DFT results

We ran r²SCAN on Be2ZnCdTe4 [Pm] and found that its ΔEf is -0.48 eV/atom.
We ran PET-MAD-S 1.6 (machine-learned potential) on Al5P2AsBi2 [I-4m2] and found that its ΔEf is -0.34 eV/atom.
When Y2AuAg [Fm-3m] is calculated with PET-OMAD-S (machine-learned potential), the ΔEf is -0.61 eV/atom.
When ZrRuRh2B [P4/mmm] is calculated with revTPSS, the ΔEf is -0.65 eV/atom.
When SrV2O6 (strontium metavanadate) [C2/m] is calculated with RPA@r2SCAN, the ΔEf is -2.64 eV/atom.
We ran r²SCAN on MgTi2O4 [Cmcm] and found that its ΔEf is -3.07 eV/atom.
We ran PET-OMat-S (machine-learned potential) on BeZnSi2Sb4 [I-4] and found that its ΔEf is 0.07 eV/atom.
When NbRhCo4 [F-43m] is calculated with DFT-LDA (remark: doubtful), the ΔEf is -0.19 eV/atom.
When Li2Ca2BrCl5 [P1] is calculated with HSE, the ΔEf is -2.26 eV/atom.
When CaLaZn4 [F-43m] is calculated with AM05 (remark: doubtful: it includes the strain energy of another functional's geometry), the ΔEf is -0.26 eV/atom.
When BaAu2AgZn2 [P-3m1] is calculated with MACE-MPA-0 (machine-learned potential), the ΔEf is -0.40 eV/atom.
When Cr4PdGaS8 [F-43m] is calculated with r²SCAN, the ΔEf is -0.94 eV/atom.
We ran GGA-PBEsol on NbB4 [Immm] and found that its ΔEf is -0.12 eV/atom.
We ran MACE-MPA-0 (machine-learned potential) on Pd3HfSe5 [R3] and found that its ΔEf is -0.38 eV/atom.
We ran HSE on K2I3Br [C2/m] and found that its ΔEf is -1.14 eV/atom.
When CsYSe2 [R3m] is calculated with RPA@r2SCAN, the ΔEf is -2.02 eV/atom.
When SrPt2ZnIn [I-4m2] is calculated with PET-OMAD-S (machine-learned potential), the ΔEf is -0.63 eV/atom.
When Ti2TaPd [P4/mmm] is calculated with r²SCAN, the ΔEf is -0.33 eV/atom.
When KIn2TaSe4 [I-42m] is calculated with r2SCAN+D3(BJ), the ΔEf is -0.81 eV/atom.
When IrCuAl4 [C2/m] is calculated with MS0, the ΔEf is -0.43 eV/atom.
We ran GGA-PBEsol on MgHgTe2 [Pmn21] and found that its ΔEf is -0.47 eV/atom.
We ran DFT-LDA on Nb3W3Ge2Si [P-62m] (remark: doubtful: it includes the strain energy of another functional's geometry) and found that its ΔEf is -0.36 eV/atom.
When Mg2ScZrAu2In2 [P-4m2] is calculated with vdW-DF3-opt1 (remark: doubtful: it includes the strain energy of another functional's geometry), the ΔEf is -0.47 eV/atom.
When Pd6Ag2B [Fm-3m] is calculated with GGA-PBEsol, the ΔEf is -0.18 eV/atom.